Simulation summary

DFT (r2SCAN) predicts that Sn-alloyed polar Pca2₁ ZrO2 with Sn on 6.25% of cation sites ((111) thin film, in-plane biaxial strain +2%, one Zr30Sn2O64 quasirandom supercell, homogeneous ferroelectric switching along the polar/spacer layer-exchange path) (remark: the same calculation in r2SCAN+rVV10 missed its lab check; another path to the same state is lower; real films switch at far lower fields) has an intrinsic switching field from the maximum slope of the energy path, forward of 8.8 MV/cm and an Ec (intrinsic, max. path slope, backward) of 8.7 MV/cm.
DFT (r2SCAN) predicts that the polar Pca2₁ phase of HfO2 with 12.5 cat.% Ho and compensating vacancies on 3.12% of O sites (stress-free, single Hf28Ho4O62 special quasirandom structure, collective polarization reversal through the nonpolar tetragonal intermediate) (remark: the same calculation in r2SCAN+rVV10 missed its lab check; real films switch at far lower fields) has an intrinsic switching field from the maximum slope of the energy path, forward of 10.4 MV/cm and an Ec (intrinsic, max. path slope, backward) of 3.1 MV/cm.
r2SCAN+rVV10 predicts that wurtzite GaN with Mg on 25% of the cation sites and Ge on 25% of the cation sites (stress-free, one quasi-random Ga24Mg12Ge12N48 cell, uniform polarization reversal through the layered hexagonal structure) (remark: this method missed its lab check; real films switch at far lower fields) has an intrinsic switching field from the maximum slope of the energy path, forward of 39.1 MV/cm and an Ec (intrinsic, max. path slope, backward) of 37.4 MV/cm.
DFT (LDA) predicts that Li/Ti co-substituted wurtzite GaN with cation-site fractions of 2.08% Li and 4.17% Ti (zero stress, one Ga45Ti2LiN48 SQS supercell, coherent switching path through the planar layered-hexagonal structure) (remark: the same calculation in r2SCAN+rVV10 missed its lab check; real films switch at far lower fields) has an intrinsic switching field from the maximum slope of the energy path, forward of 36.1 MV/cm and an Ec (intrinsic, max. path slope, backward) of 36.1 MV/cm.
r2SCAN+rVV10 gives Be/Si co-substituted wurtzite GaN with cation-site fractions of 4.17% Be and 4.17% Si (zero stress, one Ga44Be2Si2N48 SQS supercell, coherent switching path through the planar layered-hexagonal structure) (remark: this method missed its lab check; real films switch at far lower fields) an intrinsic switching field from the maximum slope of the energy path, forward of 38.8 MV/cm and an Ec (intrinsic, max. path slope, backward) of 39.0 MV/cm.
r2SCAN+rVV10 predicts that the polar Pca2₁ phase of Hf0.75Zr0.25O2 with 6.25 cat.% Sr and compensating vacancies on 3.12% of O sites (stress-free, single Hf23Zr7Sr2O62 special quasirandom structure, collective polarization reversal through the nonpolar tetragonal intermediate) (remark: this method missed its lab check; the tetragonal structure is distorted; real films switch at far lower fields) has an intrinsic switching field from the maximum slope of the energy path, forward of 14.6 MV/cm and an Ec (intrinsic, max. path slope, backward) of 8.7 MV/cm.
DFT (PBEsol) predicts that Ti-alloyed polar Pca2₁ ZrO2 with Ti on 12.5% of cation sites (uniform switching through the tetragonal structure, (111) film, ε_biax = +2%, one quasirandom Zr28Ti4O64 cell) (remark: the same calculation in r2SCAN+rVV10 missed its lab check; the polar phase is strongly distorted; real films switch at far lower fields) has an intrinsic switching field from the maximum slope of the energy path, forward of 5.9 MV/cm and an Ec (intrinsic, max. path slope, backward) of 6.3 MV/cm.
DFT (PBEsol) gives the polar Pca2₁ phase of HfO2 with 6.25 cat.% La and compensating vacancies on 1.56% of O sites (uniform switching through the tetragonal structure, (001) film, ε_biax = -2%, one quasirandom Hf30La2O63 cell) (remark: the same calculation in r2SCAN+rVV10 missed its lab check; the tetragonal structure is distorted; real films switch at far lower fields) an intrinsic switching field from the maximum slope of the energy path, forward of 20.8 MV/cm and an Ec (intrinsic, max. path slope, backward) of 9.3 MV/cm.
DFT (PBEsol) predicts that Li/Si co-substituted wurtzite GaN with cation-site fractions of 2.08% Li and 4.17% Si (zero stress, one Ga45Si2LiN48 SQS supercell, coherent switching path through the planar layered-hexagonal structure) (remark: the same calculation in r2SCAN+rVV10 missed its lab check; real films switch at far lower fields) has an intrinsic switching field from the maximum slope of the energy path, forward of 39.1 MV/cm and an Ec (intrinsic, max. path slope, backward) of 39.3 MV/cm.
DFT (PBEsol) predicts that polar orthorhombic (Pca21) Hf0.5Zr0.5O2 with Ce on 12.5% of the cation sites ((001) film at +2% biaxial strain, one quasi-random Hf14Zr14Ce4O64 cell, uniform polarization reversal with oxygen crossing the cation planes, through Pbcm) (remark: the same calculation in r2SCAN+rVV10 missed its lab check; real films switch at far lower fields) has an intrinsic switching field from the maximum slope of the energy path, forward of 14.4 MV/cm and an Ec (intrinsic, max. path slope, backward) of 14.4 MV/cm.
r2SCAN+rVV10 gives polar orthorhombic (Pca21) Hf0.5Zr0.5O2 with Sc on 12.5% of the cation sites and compensating vacancies on 3.12% of the O sites ((001) film at 0% biaxial strain, one quasi-random Hf14Zr14Sc4O62 cell, uniform polarization reversal through the tetragonal structure) (remark: this method missed its lab check; real films switch at far lower fields) an intrinsic switching field from the maximum slope of the energy path, forward of 5.8 MV/cm and an Ec (intrinsic, max. path slope, backward) of 5.3 MV/cm.
DFT (r2SCAN) gives the polar Pca2₁ phase of Hf0.5Zr0.5O2 with 12.5 cat.% Y and compensating vacancies on 3.12% of O sites ((001)-oriented film at 0% epitaxial strain, biaxial, one Hf14Zr14Y4O62 special quasirandom structure, uniform switching through the Pbcm phase, oxygen ions passing through the cation planes) (remark: the same calculation in r2SCAN+rVV10 missed its lab check; real films switch at far lower fields) an intrinsic switching field from the maximum slope of the energy path, forward of 21.4 MV/cm and an Ec (intrinsic, max. path slope, backward) of 30.1 MV/cm.
DFT (r2SCAN) predicts that wurtzite Al0.67Sc0.33N in which Hf replaces 4.17% of the cations and C replaces 4.17% of the anions (zero stress, one Al30Sc16Hf2C2N46 SQS supercell, coherent switching path through the planar layered-hexagonal structure) (remark: the same calculation in r2SCAN+rVV10 missed its lab check; real films switch at far lower fields) has an intrinsic switching field from the maximum slope of the energy path, forward of 12.2 MV/cm and an Ec (intrinsic, max. path slope, backward) of 11.6 MV/cm.
r2SCAN+rVV10 gives Cd-doped wurtzite ZnO with Cd on 8.33% of cation sites (uniform switching path through layered-hexagonal, (0001) film, ε_biax = +1%, one quasirandom Zn44Cd4O48 cell) (remark: this method missed its lab check; real films switch at far lower fields) an intrinsic switching field from the maximum slope of the energy path, forward of 23.0 MV/cm and an Ec (intrinsic, max. path slope, backward) of 22.9 MV/cm.
DFT (r2SCAN) gives polar Pca2₁ ZrO2 with cation-site Ta and anion-site N fractions of 6.25% and 3.12% respectively (all stresses relaxed to zero, one SQS model Zr30Ta2O62N2, homogeneous (not domain-wall) switching with polar and spacer layers swapped) (remark: the same calculation in r2SCAN+rVV10 missed its lab check; another path to the same state is lower; real films switch at far lower fields) an intrinsic switching field from the maximum slope of the energy path, forward of 10.6 MV/cm and an Ec (intrinsic, max. path slope, backward) of 9.4 MV/cm.
DFT (PBEsol) gives polar orthorhombic (Pca21) HfO2 with Y on 6.25% of the cation sites and compensating vacancies on 1.56% of the O sites ((001) film at +1% biaxial strain, one quasi-random Hf30Y2O63 cell, uniform polarization reversal with oxygen crossing the cation planes, through Pbcm) (remark: the same calculation in r2SCAN+rVV10 missed its lab check; real films switch at far lower fields) an intrinsic switching field from the maximum slope of the energy path, forward of 18.2 MV/cm and an Ec (intrinsic, max. path slope, backward) of 18.0 MV/cm.
DFT (r2SCAN) predicts that Li/B co-substituted wurtzite ZnO with cation-site fractions of 4.17% Li and 4.17% B (zero stress, one Zn44Li2B2O48 SQS supercell, coherent switching path through the planar layered-hexagonal structure) (remark: the same calculation in r2SCAN+rVV10 missed its lab check; real films switch at far lower fields) has an intrinsic switching field from the maximum slope of the energy path, forward of 22.0 MV/cm and an Ec (intrinsic, max. path slope, backward) of 21.0 MV/cm.
DFT (PBEsol) predicts that HfO2 (polar orthorhombic, No. 29) doped with Y and Mo on 12.5% and 6.25% of the cation sites respectively (all stresses relaxed to zero, one SQS model Hf26Y4Mo2O64, homogeneous (not domain-wall) switching with polar and spacer layers swapped) (remark: the same calculation in r2SCAN+rVV10 missed its lab check; another path to the same state is lower; real films switch at far lower fields) has an intrinsic switching field from the maximum slope of the energy path, forward of 12.5 MV/cm and an Ec (intrinsic, max. path slope, backward) of 11.9 MV/cm.
DFT (LDA) predicts that Ca/Hf co-substituted wurtzite AlN with cation-site fractions of 16.7% Ca and 16.7% Hf (uniform switching path through layered-hexagonal, (0001) film, ε_biax = -1%, one quasirandom Al32Ca8Hf8N48 cell) (remark: the same calculation in r2SCAN+rVV10 missed its lab check; real films switch at far lower fields) has an intrinsic switching field from the maximum slope of the energy path, forward of 30.3 MV/cm and an Ec (intrinsic, max. path slope, backward) of 30.2 MV/cm.
DFT (PBEsol) predicts that Ca/Ti co-substituted wurtzite AlN with cation-site fractions of 16.7% Ca and 16.7% Ti (uniform switching path through layered-hexagonal, (0001) film, ε_biax = +2%, one quasirandom Al32Ca8Ti8N48 cell) (remark: the same calculation in r2SCAN+rVV10 missed its lab check; real films switch at far lower fields) has an intrinsic switching field from the maximum slope of the energy path, forward of 18.9 MV/cm and an Ec (intrinsic, max. path slope, backward) of 17.4 MV/cm.
r2SCAN+rVV10 predicts that La–Sc co-doped polar o-phase ZrO2 (Pca2_1) with La on 3.12% and Sc on 3.12% of cation sites, compensated by vacancies on 1.56% of O sites (zero stress, one Zr30LaScO63 SQS supercell, coherent switching, oxygen moving across the cation planes, Pbcm pathway) (remark: this method missed its lab check; real films switch at far lower fields) has an intrinsic switching field from the maximum slope of the energy path, forward of 14.1 MV/cm and an Ec (intrinsic, max. path slope, backward) of 14.3 MV/cm.
DFT (r2SCAN) gives polar orthorhombic (Pca21) Hf0.5Zr0.5O2 with La on 3.12% of the cation sites and H on 1.56% of the anion sites (stress-free, one quasi-random Zr16Hf15LaO63H cell, uniform polarization reversal through the tetragonal structure) (remark: the same calculation in r2SCAN+rVV10 missed its lab check; real films switch at far lower fields) an intrinsic switching field from the maximum slope of the energy path, forward of 13.3 MV/cm and an Ec (intrinsic, max. path slope, backward) of 12.3 MV/cm.
DFT (LDA) predicts that Hf0.5Zr0.5O2 (polar orthorhombic, No. 29) doped with Ge and Ce on 3.12% and 3.12% of the cation sites respectively (stress-free, single Hf15Zr15GeCeO64 special quasirandom structure, collective polarization reversal through the nonpolar tetragonal intermediate) (remark: the same calculation in r2SCAN+rVV10 missed its lab check; real films switch at far lower fields) has an intrinsic switching field from the maximum slope of the energy path, forward of 11.6 MV/cm and an Ec (intrinsic, max. path slope, backward) of 10.1 MV/cm.
r2SCAN+rVV10 predicts that Sn-alloyed polar Pca2₁ Hf0.5Zr0.5O2 with Sn on 6.25% of cation sites ((001)-oriented film at +2% epitaxial strain, biaxial, one Hf15Zr15Sn2O64 special quasirandom structure, uniform switching through the Pbcm phase, oxygen ions passing through the cation planes) (remark: this method missed its lab check; real films switch at far lower fields) has an intrinsic switching field from the maximum slope of the energy path, forward of 15.0 MV/cm and an Ec (intrinsic, max. path slope, backward) of 15.1 MV/cm.
DFT (LDA) predicts that polar orthorhombic (Pca21) Hf0.5Zr0.5O2 with Y on 12.5% of the cation sites and F on 6.25% of the anion sites (stress-free, one quasi-random Hf14Zr14Y4O60F4 cell, uniform polarization reversal with oxygen crossing the cation planes, through Pbcm) (remark: the same calculation in r2SCAN+rVV10 missed its lab check; real films switch at far lower fields) has an intrinsic switching field from the maximum slope of the energy path, forward of 17.2 MV/cm and an Ec (intrinsic, max. path slope, backward) of 17.0 MV/cm.
DFT (PBEsol) predicts that Zn/Sn co-substituted wurtzite GaN with cation-site fractions of 12.5% Zn and 12.5% Sn (zero stress, one Ga36Zn6Sn6N48 SQS supercell, coherent switching path through the planar layered-hexagonal structure) (remark: the same calculation in r2SCAN+rVV10 missed its lab check; real films switch at far lower fields) has an intrinsic switching field from the maximum slope of the energy path, forward of 31.2 MV/cm and an Ec (intrinsic, max. path slope, backward) of 31.0 MV/cm.
DFT (PBEsol) predicts that the polar Pca2₁ phase of Hf0.75Zr0.25O2 with 6.25 cat.% Gd and compensating vacancies on 1.56% of O sites (zero stress, one Hf23Zr7Gd2O63 SQS supercell, coherent switching, oxygen moving across the cation planes, Pbcm pathway) (remark: the same calculation in r2SCAN+rVV10 missed its lab check; real films switch at far lower fields) has an intrinsic switching field from the maximum slope of the energy path, forward of 18.2 MV/cm and an Ec (intrinsic, max. path slope, backward) of 17.4 MV/cm.
DFT (r2SCAN) gives polar orthorhombic (Pca21) ZrO2 with N on 1.56% of the anion sites and H on 1.56% of the anion sites (stress-free, Zr32O62NH cell, uniform polarization reversal with oxygen crossing the cation planes, through Pbcm) (remark: the same calculation in r2SCAN+rVV10 missed its lab check; real films switch at far lower fields) an intrinsic switching field from the maximum slope of the energy path, forward of 14.7 MV/cm and an Ec (intrinsic, max. path slope, backward) of 14.6 MV/cm.
DFT (LDA) gives Li/Ta co-substituted wurtzite GaN with cation-site fractions of 8.33% Li and 8.33% Ta (zero stress, one Ga40Li4Ta4N48 SQS supercell, coherent switching path through the planar layered-hexagonal structure) (remark: the same calculation in r2SCAN+rVV10 missed its lab check; real films switch at far lower fields) an intrinsic switching field from the maximum slope of the energy path, forward of 25.7 MV/cm and an Ec (intrinsic, max. path slope, backward) of 25.3 MV/cm.
DFT (PBEsol) gives Al-substituted wurtzite Zn0.67Mg0.33O (cation-site fraction 4.17%) with compensating cation vacancies (cation-site fraction 2.08%) (zero stress, one Zn29Mg16Al2O48 SQS supercell, coherent switching path through the planar layered-hexagonal structure) (remark: the same calculation in r2SCAN+rVV10 missed its lab check; real films switch at far lower fields) an intrinsic switching field from the maximum slope of the energy path, forward of 11.4 MV/cm and an Ec (intrinsic, max. path slope, backward) of 10.1 MV/cm.
r2SCAN+rVV10 gives ZrO2 in the polar orthorhombic (Pca2₁) phase with anion-site N (3.12%) and compensating vacancies on 1.56% of the O sites ((111) film, in-plane strain -2% (biaxial), Zr32O61N2 cell, uniform P → −P path via the tetragonal structure) (remark: this method missed its lab check; real films switch at far lower fields) an intrinsic switching field from the maximum slope of the energy path, forward of 7.3 MV/cm and an Ec (intrinsic, max. path slope, backward) of 6.3 MV/cm.
DFT (r2SCAN) predicts that ZrO2 (polar orthorhombic, No. 29) doped with Mg and W on 3.12% and 3.12% of the cation sites respectively (stress-free, single Zr30MgWO64 special quasirandom structure, collective polarization reversal through the nonpolar tetragonal intermediate) (remark: the same calculation in r2SCAN+rVV10 missed its lab check; real films switch at far lower fields) has an intrinsic switching field from the maximum slope of the energy path, forward of 5.7 MV/cm and an Ec (intrinsic, max. path slope, backward) of 9.7 MV/cm.